First-principles data

hydroxylated m-ZrO2(-111) slab with 4.5 bridge-bonded OH per nm² of surface, Co atom (in C12H10Co2O6; bonded to 6 C and Co) of reacted dicobalt hexacarbonyl tert-butylacetylene (rearranged), surface concentration Γ = 0.75 nm⁻²
functional: PBEsol ΔSCF on r²SCAN+rVV10 geometries
remark: its lab check passed, but had no case like this; its calibration, in a metal, may not carry over; other products may be lower; less sure for a transition metal in a compound
Co 2p3/2 core-level binding energy (CLBE, from the surface's pre-adsorption vacuum level, aligned to one measured peak): 785.96 eV

bare Co(0001), surface Co atom (bonded to 9 Co, and to W of the adsorbate; level with the adsorbate-free surface's top heavy atom; one of 2 alike) beside the adsorbed product of the step W(CO)5* → W(CO)4* + CO* (earlier: W(CO)6 dissociates at its bond to CO), coverage 1.19 per nm²
functional: RPBE ΔSCF on r²SCAN+rVV10 geometries
remark: its lab check passed, but had no case like this; its calibration, in a metal, may not carry over; the product may have lower forms; about the mean of a spin-split line
Co 2p3/2 binding energy (referenced to the Fermi level, calibrated to one measured line): 778.24 eV

CoSi2(111) (bare, Si-Co-Si termination), surface Co atom (bonded to 7 Si, and to W of the adsorbate; 0.3 Å below the adsorbate-free surface's top heavy atom) beside reacted WCl6 (split into Cl5W (on Co and Si) and Cl (on Si)), surface concentration Γ = 0.91 nm⁻²
functional: RPBE ΔSCF on r²SCAN+rVV10 geometries
remark: its lab check passed, but had no case like this; its calibration, in a metal, may not carry over; other products may be lower
Co 2p3/2 binding energy (referenced to the Fermi level, calibrated to one measured line): 778.88 eV

clean Ru(0001), Co atom (bonded to 3 C and N, and to 2 Ru of the surface) of intact adsorbed Co(CO)3(NO), surface concentration Γ = 0.99 nm⁻²
functional: RPBE ΔSCF on r²SCAN+rVV10 geometries
remark: its lab check passed, but had no case like this; partly dissociated, with a bond stretched by over 18%; its calibration, in a metal, may not carry over; less sure for a transition metal in a compound
Co 2p3/2 binding energy (referenced to the Fermi level, calibrated to one measured line): 779.21 eV